First-principles data

crystal & system & functional & WBI(Te–O_ligand) & Te–oxo Wiberg bond index & minimum tellurium–hydroxide Wiberg bond index & highest Wiberg bond index (WBI) between Te and a hydroxide ligand \\
\hline
[TeO(HO$_{2}$)$_{2}$(OH)$_{3}$]⁻(aq) & octahedral, singlet, ligand bound by 2 O, protonated at O ×2; ligand, in any protonation state: peroxide & ωB97M-V/SMD//B3LYP-D4 with no outer waters & 0.48 & 0.89 & 0.58 & 0.60 \\